{"compound": "ZrVCu2Ge4", "space_group": "#99", "system": "Al_Ge defect (next to 4 Cu and 4 V), 1 in 16", "method": "GGA-PBEsol", "DOS within ~0.4 eV of EF [states/eV per atom]": 0.364}
{"compound": "NbPd8", "space_group": "#139", "system": "(100) facet, 16.5 Å film", "method": "HSE", "remark": "doubtful: it includes the strain energy of another functional's geometry", "surface energy γ [J m-2]": 1.8}
{"compound": "Cu2InAlTe4", "space_group": "I-4", "system": "(100) surface, 12.2 Å film", "method": "HISS+SOC", "theoretical band gap [eV]": 1.9}
{"compound": "Rh3Ni", "space_group": "#47", "system": "(110) facet, 10.8 Å film", "method": "HSE", "remark": "doubtful: it includes the strain energy of another functional's geometry", "surface energy γ [J m-2]": 2.2}
{"compound": "Rb3KC4O4", "space_group": "#38", "method": "r²SCAN", "ΔEf [eV atom⁻¹]": -1.0}
{"compound": "Pd4In3", "space_group": "#148", "method": "HSEsol", "DOS within ~0.4 eV of EF [states/eV per atom]": 0.288}
{"compound": "HfAu", "space_group": "#51", "method": "r²SCAN", "theoretical band gap [eV]": 0.0}
{"compound": "Hf3Pb", "space_group": "#221", "method": "PET-OMat-S (machine-learned potential)", "bulk modulus B [GPa]": 94}
{"compound": "Mn2Co3Si", "space_group": "#65", "method": "GGA-PBEsol", "bulk modulus B [GPa]": 232}
{"compound": "Cu2GeSe2Te", "space_group": "#44", "method": "r²SCAN", "ΔEf [eV atom⁻¹]": -0.2}
{"compound": "Cu2SnBi", "space_group": "#164", "system": "(10-10) facet, 3.7 Å film", "method": "r²SCAN", "DOS within ~0.2 eV of EF [states/eV per atom]": 0.475}
{"compound": "La3Y2ScTe6", "space_group": "#2", "system": "I_Te defect (next to 3 La, 1 Sc and 2 Y), 1 in 18", "method": "r²SCAN", "cell parameter a [Å]": 4.408, "lattice parameter b [Å]": 8.967, "lattice parameter c [Å]": 10.00, "avg. dopant–NN distance (6 neighbors) [Å]": 3.290, "ΔV_atom/V_atom [%]": 0.203}